Computed values

A Si vacancy defect (Vac_Si) in zircon-type HfSiO4 (charge 0, spin 1, about C1 symmetry, nucleus: O with 1 Si at 1.63 Å and 2 Hf at 2.15 to 2.23 Å, 3.28 Å from the atom with the most spin) was studied in PBEsol on HSE06 geometries (remark: a lower, rearranged state exists; the state is in doubt; the sign means little, as η is near 1), where its ¹⁷O quadrupolar coupling constant C_Q equals -2.34 MHz.
Zn and Ti co-doped wurtzite Al0.67Sc0.33N (8.33% and 8.33% of cation sites, respectively) (σ = 0, monodomain, single SQS configuration, Al24Sc16Ti4Zn4N48) was studied in hybrid DFT (HSE06) (remark: not checked against measurements), where its elastic stiffness coefficient c11 (Voigt notation) equals 293 GPa, its elastic stiffness coefficient c12 (Voigt notation) equals 150 GPa, its elastic stiffness coefficient c13 (Voigt notation) equals 134 GPa, its elastic stiffness coefficient c33 (Voigt notation) equals 168 GPa and its elastic stiffness coefficient c44 (Voigt notation) equals 99 GPa.
Within DFT (r2SCAN), LiTaO3 [R3c, No. 161] (LiNbO3-type structure, in hydrostatic tension) is found to have a lowest phonon frequency at 4.5% mean linear strain (small-supercell wavevectors, translational modes excluded, negative if imaginary) of 2.34 THz.
An O atom (bonded to 1 In, 1 Ga and 1 Zn; 3.06 Å from the defect) at interstitial H (charge -1; as a hydroxyl; nearest metals Ga at 2.4 Å, Zn at 2.6 Å, In at 2.6 Å, Ga at 3.0 Å and Ga at 3.1 Å) in InGaZnO4 (amorphous, low density, 4.75 g/cm³) was studied in DFT (r2SCAN) (remark: not checked against measurements; a learned potential made the glass; metals trap two of the electrons, and in HSE06 such forms are almost never as stable as charge +1; includes a lasting rearrangement of the glass; without the cell's charged background, about 0.2 eV higher per unit of positive charge; with the core hole its sign may differ), where its initial-state contribution to the O 1s binding energy shift from the average over O atoms in the defect-free film equals 0.05 eV and its O 1s binding energy shift in the initial-state approximation, relative to the same atom without the defect equals -0.10 eV.
the gas-phase reaction SiMe3(OEt) + HF → SiMe3F + EtOH was studied in ωB97M-V//PBE0-D3(BJ) (remark: not checked against measurements), where its ΔH(298 K) of reaction equals -45.0 kJ/mol, its free energy change ΔG for the reaction at 298 K, 1 bar equals -50 kJ/mol, its free energy change ΔG for the reaction at 500 K, 1 bar equals -56 kJ/mol and its free energy change ΔG for the reaction at 700 K, 1 bar equals -61 kJ/mol.
Within RPBE//r2SCAN+rVV10, the etch step *IrCl2 + *Cl → IrCl3(g) (the Ir is an adatom, and takes Cl from the terrace) on Ir(111) with a terrace Cl coverage of 3.9 nm⁻² (1.02 nm² surface cell) (remark: not checked against measurements) is found to have a surface reaction energy before product desorption of -0.21 eV.
An O atom (bonded to 3 In and 1 Zn at 2.08 to 2.37 Å) in amorphous oxide with a metal composition of In:Ga:Zn = 4:2:3 (non-defective cell, melt-quench realization 2) was studied in r2SCAN with semicore states (remark: such values missed their lab check; a learned potential made the glass), where its ¹⁷O QCC (C_Q) equals 3.40 MHz.
Within TASK on r2SCAN geometries, the intrinsic SF on (111) in ZnTe [F-43m, No. 216] (normal strain of +3% across the plane (positive = tensile), σ_⊥ held at the resulting value and its work included, one per 51 Å in a periodic cell) (remark: not checked against measurements) is found to have a calculated energy gap E_g of the pristine crystal (no fault) of 2.436 eV.